Vacancy-mediated calcium diffusion in zirconium diboride (P6/mmm) (substitutional on the Zr site, paired with V_Zr) was studied in RPBE on r2SCAN geometries (remark: not checked against measurements; may not be converged with the cell's size), where its vacancy–solute binding energy, positive for attraction equals -0.31 eV.

Within optB86b-vdW on r2SCAN geometries, vacancy-mediated silicon diffusion in intermetallic Ni2Al3 (P-3m1) (substitutional on the Ni site, paired with V_Ni) (remark: not checked against measurements) is found to have a vacancy–solute binding energy, positive for attraction of 0.22 eV.

Vacancy-mediated osmium diffusion in molybdenum disilicide (I4/mmm) (substitutional on the Mo site, paired with V_Mo) was studied in RPBE on r2SCAN geometries (remark: not checked against measurements; may not be converged with the cell's size), where its vacancy–solute binding energy, positive for attraction equals 0.26 eV.

Vacancy-mediated nickel diffusion in niobium nitride (P-6m2) (substitutional on the Nb site, paired with V_Nb) was studied in r2SCAN (remark: not checked against measurements), where its vacancy–solute binding energy, positive for attraction equals 0.47 eV.

Within PBEsol on r2SCAN geometries, vacancy-mediated potassium diffusion in dinickel silicide (Pnma) (Ni sublattice, paired with V_Ni, lattice parameters b < a < c) (remark: not checked against measurements; the host rearranges differently round the pair and the lone vacancy; in the lowest pair an atom of Si has filled the Ni vacancy and left its own site empty) is found to have a vacancy–solute binding energy, positive for attraction of 0.78 eV.

Vacancy-mediated molybdenum diffusion in divanadium nitride (P-31m) (on the V sublattice, in a pair with one V vacancy) was studied in r2SCAN (remark: not checked against measurements), where its vacancy–solute binding energy, positive for attraction equals 0.24 eV.

Within RPBE on r2SCAN geometries, Cr migration by the vacancy mechanism in IrAl (Pm-3m) (on Ir's site, paired with a vacancy of Ir) (remark: not checked against measurements) is found to have a vacancy–solute binding energy, positive for attraction of -0.07 eV.

Vacancy-mediated germanium diffusion in titanium diboride (P6/mmm) (substitutional on the Ti site, paired with V_Ti) was studied in r2SCAN (remark: not checked against measurements; may not be converged with the cell's size), where its vacancy–solute binding energy, positive for attraction equals 0.92 eV.